hybrid DFT (HSE06) gives KTl$_{2}$CrBr$_{6}$ (potassium thallium chromium bromide) (R$\bar{3}$) a calculated minimum direct band gap of 2.82 eV and a calculated E$_{g}$ (with SOC) of 2.59 eV. DFT (r2SCAN) gives the Sc-Co-Rh compound Sc$_{2}$CoRh (P4/mmm) an absorption cross section per unit volume of a small sphere in water from 400 to 700 nm of 15 μm²/μm³ and an absorption cross section per unit volume of a small sphere in water from 700 to 1350 nm of 7.4 μm²/μm³. DFT (r2SCAN) gives CmBS$_{3}$ (Pna2$_{1}$) an energy offset ΔE to the next same-spin valence band of 0.00 eV. DFT (r2SCAN) predicts that the Ti-Au-Zn compound Ti$_{2}$Au$_{6}$Zn (C2/m) has a volume of 16.8 Å3/atom. DFT (r2SCAN) gives the Sc-Mg-Hf compound Sc$_{4}$Mg$_{5}$Hf (P4/mmm) an absorption cross section per unit volume of a small sphere in water from 400 to 700 nm of 21 μm²/μm³ and an absorption cross section per unit volume of a small sphere in water from 700 to 1350 nm of 6.3 μm²/μm³. DFT (r2SCAN) predicts that the Y-Mn-Al compound YMnAl$_{3}$ (Pnma) has an elastic stiffness C44 of 70.3 GPa, an elastic stiffness C55 of 39.6 GPa and an elastic stiffness C66 of 57.9 GPa. r2SCAN+rVV10 predicts that Rb2MnZr2Se6 (C2/m) has an electron band mass of 1.10 mₑ. r2SCAN+U gives Rb4UBr7 (C2/m) a magnetic moment at the U site of 2.76 μ_B. DFT (r2SCAN) gives MnNb$_{4}$S$_{8}$ (manganese niobium sulfide) (P6$_{3}$/mmc) a magnetic moment at the Mn site of 4.08 μ_B. In experiments on Mn0.25NbS2 (alloy), the ordered moment is 3.4 μB (for Mn, 4.2 K). DFT (r2SCAN) gives the Ir-Zn compound IrZn$_{8}$ (I4/mmm) an ε′(633 nm) of -17 and a dielectric loss factor ε″ at 633 nm wavelength of 19. DFT (r2SCAN) gives Na$_{2}$ZnTiO$_{4}$ (sodium zinc titanium oxide) (I$\bar{4}$) a formation energy of -2.38 eV atom⁻¹. DFT (r2SCAN) gives the Mg-Rh compound Mg$_{3}$Rh (P6$_{3}$/mmc) a Rh 4d PDOS at E$_{F}$ (states/eV/Rh atom) of 0.31. DFT (r2SCAN) gives Ag$_{3}$IO$_{6}$ (C2/m) a Bader volume averaged over Ag sites of 16.5 Å^3, a Bader volume averaged over I sites of 8.9 Å^3 and a Bader volume averaged over O sites of 12.1 Å^3. DFT (r2SCAN) gives ScBe5 (P6/mmm) a modulus of rigidity (G) of 111 GPa, an elastic modulus (E) of 250 GPa, a Poisson's ratio σ of 0.12, a D$_{calc}$ of 2.39 g/cm³, a K of 111 GPa and a universal anisotropy index (5G_V/G$_{R}$ + K$_{V}$/K$_{R}$ − 6) of 0.26. Measurements on it find a density of 2.381 g/cm³ (X-ray density). DFT (r2SCAN) predicts that K$_{2}$UTiS$_{6}$ (potassium uranium titanium sulfide) (Cm) has an effective mass of electrons at an angle of 4° to [10$\bar{1}$] of 1.7 mₑ, a m$_{e}$* along b of 2.1 mₑ and an effective mass of electrons at an angle of 22° to [101] of 2.8 mₑ. DFT (r2SCAN) gives V6PtSi (Pm-3) an absorptive part of the interband relative permittivity at 0.5 eV of 71, an absorptive part of the interband relative permittivity at 0.75 eV of 48, an absorptive part of the interband relative permittivity at 1 eV of 53, an absorptive part of the interband relative permittivity at 1.25 eV of 61, an absorptive part of the interband relative permittivity at 1.5 eV of 54 and an absorptive part of the interband relative permittivity at 2 eV of 35.